Calculated properties

Formula & Case & Theory & Remark & Result \\
\hline
amorphous TiO2 with 4.1 OH per nm² & reaction O-H* + Ti(NMe2)4 → O-Ti(NMe2)3* + HNMe2 (Ti(NMe2)4 = tetrakis(dimethylamido)titanium) at a full inhibitor layer of bis(dimethylamino)dimethylsilane (bound by SiMe2(NMe2)2 + H* → SiC4H12N* + C2H7N; 2.0 per nm²), less one molecule per cell,, 1.46 nm² cell, gas at 10 Pa & transition-state theory on HSE06-D3(BJ)//r²SCAN+rVV10 & not checked against measurements; an unconfirmed saddle; one patch of a glass that a learned potential made; with estimated vibrations & log10 of the net rate per site in s⁻¹, ignoring competing reactions (150 °C) 0.4; log10 of the net rate per site in s⁻¹, ignoring competing reactions (250 °C) -1.1; log10 of the net rate per site in s⁻¹, ignoring competing reactions (350 °C) -2.1 \\
a-Al$_2$O$_3$ with F coverage of 7.2 nm⁻² & F atom (bonded to Xe) of intact adsorbed XeF2, coverage 0.90 × 10¹⁴ cm⁻² & r²SCAN ΔSCF on r²SCAN+rVV10 geometries & not checked against measurements; one small patch, and a learned potential made the glass; the surface is metastable, as it has a lower form; at best metastable, as a reacted form is lower; less sure, as electrons probably drifted into a level that the hole pulls down & core-level F 1s binding-energy shift (relative to F bonded to Xe in gaseous XeF2) 0.81 eV; final-state (screening) part of the F 1s shift (relative to F bonded to Xe in gaseous XeF2) -1.55 eV \\
atomic Ni adsorbed on Al/Ni-terminated NiAl(110) precovered with 2.4 Ni(Cp) per nm² & 1.64 nm² cell & rev-vdW-DF2 & this method missed its lab check on clean surfaces & formation energy (against Ni(s)) 0.52 eV \\
wurtzite Al$_{0.67}$Sc$_{0.33}$N with 8.33% La on the cation sublattice & (0001) epitaxial film, 0% biaxial strain, alloy modeled by one Al$_{28}$Sc$_{16}$La$_4$N$_{48}$ SQS & r²SCAN+rVV10 & this method missed its lab check & electromechanical coupling kt² 16.7 % \\
process WOF$_4$(AsH$_3$)(g) + e⁻ → WF$_4$(AsH$_3$)(g) + O⁺(g) + 2e⁻ & - & r²SCAN-D4//ωB97X-D3(BJ) & not checked against measurements & thermochemical threshold energy at 0 K 21.20 eV \\
an isolated pair of neutral Zr and Nb atoms & lowest electronic state found, relative to the separate atoms & scalar-relativistic ωB97M-V & not checked against measurements & interaction energy (0.7 Å apart) 804.9 eV; interaction energy (0.8 Å apart) 498.2 eV; interaction energy (0.9 Å apart) 308.0 eV; interaction energy (1 Å apart) 190.5 eV; interaction energy (1.1 Å apart) 117.3 eV; interaction energy (1.2 Å apart) 71.87 eV \\
silicon-I & C$_\text{Si}$–Co$_\text{i}$ complex, charge 0, spin 1/2, about C2v symmetry, nucleus: Si with 4 Si at 2.35 to 2.40 Å and 1 Co at 2.50 Å, 2.5 Å from the atom with the most spin & PBEsol on HSE06 geometries & the isotropic part lacks core polarization & isotropic ²⁹Si hyperfine coupling a -0.06 MHz; axial ²⁹Si hyperfine coupling b (A∥ = a + 2b) 0.71 MHz \\
pair of neutral Pt and Hg atoms in vacuum & lowest electronic state found, classical scattering, repulsive part of the potential, vs. center-of-mass energy & scalar-relativistic r²SCAN & not checked against measurements & momentum-transfer cross section (at 100 eV) 5.95 Å²; momentum-transfer cross section (at 300 eV) 3.97 Å²; momentum-transfer cross section (at 1000 eV) 2.34 Å²; momentum-transfer cross section (at 3000 eV) 1.36 Å² \\